DFT results

According to r2SCAN molecular dynamics, the recoil ejection of SiF2 from the surface of non-crystalline SiO2 with OH, rearranged, then with added HF at an areal density of 2.8 nm⁻² (1.45 nm² cell, 0 K, initial velocity along the outward normal given to the whole SiF2 unit, which is anchored by 2 Si-O bonds and whose Si sits 3.09 Å below the top atom) (remark: not checked against measurements; a learned potential made the glass; the threshold for a recoil of one of its atoms alone could be quite different) has a threshold energy for recoil ejection of Si in the form of SiF2O of 20.2 eV.
According to r2SCAN molecular dynamics, the recoil ejection of O from the surface of pristine (111) facet of Cu2O (oxygen at a depth of 0.01 Å from the slab's highest atom, attached through 3 O–Cu bonds, recoiling perpendicularly outward, 0 K, 1.24 nm² cell) (remark: not checked against measurements) has a critical recoil energy of 7.01 eV and a ratio of threshold recoil energy to frozen-atom removal energy of 1.05.
According to r2SCAN molecular dynamics, the recoil ejection of N from the surface of initially bare TiN(100), then modified (N replaced by 3 Cl: 2.8 per nm²) (kick along the outward normal to the N atom, which has 4 N-Ti bonds to the surface and lies 2.65 Å below the highest atom, 0.71 nm² cell at 0 K) (remark: not checked against measurements; it passes close to another atom) has a critical recoil energy of 11.5 eV and a ratio of threshold recoil energy to frozen-atom removal energy of 1.40.
According to r2SCAN molecular dynamics, the recoil ejection of AlF from the surface of non-crystalline Al2O3 with F, in reconstructed form (1.11 nm² cell, 0 K, initial velocity along the outward normal given to the whole AlF unit, which is anchored by 3 Al-O bonds and whose Al sits 1.40 Å below the top atom) (remark: not checked against measurements; a learned potential made the glass; the threshold for a recoil of one of its atoms alone could be quite different) has a critical recoil energy of 17.8 eV and a ratio of threshold recoil energy to frozen-atom removal energy of 1.64.
At the r2SCAN molecular dynamics level, the recoil ejection of SiH from the surface of initially bare Si(111), with adatoms and rest atoms (2×2), then modified (added H: 2.6 per nm²) (kick along the outward normal to the group SiH as a whole, which has 3 Si-Si bonds to the surface and whose Si lies 2.86 Å below the highest atom, 1.54 nm² cell at 0 K) (remark: this method missed its lab check on differences between elements' cohesive energies) shows a critical recoil energy of 8.70 eV and a ratio of threshold recoil energy to frozen-atom removal energy of 1.24.